Calculated properties

Q: What does DFT (r2SCAN) give for IrLaZn$_{2}$ (Cmcm, no. 63)?
A: The shear modulus μ is 21.7 GPa, the Young modulus is 59.6 GPa, the Poisson coefficient is 0.37, the density is 9.68 g/cm^3, the bulk modulus of elasticity is 70.8 GPa and the universal anisotropy index A^U is 6.2.

Task: estimate the DFT (r2SCAN) result for Mo$_{4}$Rh$_{5}$V (Pmmm, no. 47).
Answer: shear modulus μ 141 GPa, Young modulus 362 GPa, Poisson coefficient 0.29, density 11 g/cm^3, bulk modulus of elasticity 282 GPa and universal anisotropy index A^U 1.1

Q: What does DFT (r2SCAN) give for CrRh (Pmma, no. 51)?
A: The shear modulus μ is 92.3 GPa, the Young modulus is 236 GPa, the Poisson coefficient is 0.28, the density is 9.53 g/cm^3, the bulk modulus of elasticity is 176 GPa and the universal anisotropy index A^U is 0.49.

Q: What does DFT (r2SCAN) give for Ag$_{5}$AuY$_{6}$ (Cmmm, no. 65)?
A: The shear modulus μ is 30.7 GPa, the Young modulus is 81.2 GPa, the Poisson coefficient is 0.32, the density is 7.43 g/cm^3, the bulk modulus of elasticity is 76.1 GPa and the universal anisotropy index A^U is 0.08.

Task: estimate the DFT (r2SCAN) result for BMg$_{8}$Pt$_{4}$ (Fd-3m, no. 227).
Answer: shear modulus μ 37.0 GPa, Young modulus 98.0 GPa, Poisson coefficient 0.32, density 7.14 g/cm^3, bulk modulus of elasticity 93.3 GPa and universal anisotropy index A^U 0.04

Task: estimate the r²SCAN+U result for FO$_{5}$V$_{3}$ (Pm, no. 6).
Answer: shear modulus μ 94.8 GPa, Young modulus 246 GPa, Poisson coefficient 0.30, density 4.56 g/cm^3, bulk modulus of elasticity 201 GPa and universal anisotropy index A^U 0.59

Task: estimate the DFT (r2SCAN) result for CuN$_{2}$NiSr$_{2}$ (Pmmm, no. 47).
Answer: shear modulus μ 47.3 GPa, Young modulus 122 GPa, Poisson coefficient 0.29, density 5.32 g/cm^3, bulk modulus of elasticity 95.1 GPa and universal anisotropy index A^U 1.2

Task: estimate the DFT (r2SCAN) result for α-cesium fluorosulfite (Pnma, no. 62).
Answer: shear modulus μ 6.2 GPa, Young modulus 16.4 GPa, Poisson coefficient 0.33, density 3.40 g/cm^3, bulk modulus of elasticity 15.8 GPa and universal anisotropy index A^U 0.44